Q: What does rVV10 give for C38H40Cl6N6O2S2 (P-1) (at 2 GPa) (remark: without LO-TO splitting)?
A: The highest phonon wavenumber at q = 0 (without LO–TO splitting) is 3126 cm⁻¹.

Task: estimate the evGW@r²SCAN result for In₂GaAl₂P₅ (No. 119).
Answer: calculated electronic band gap 2.39 eV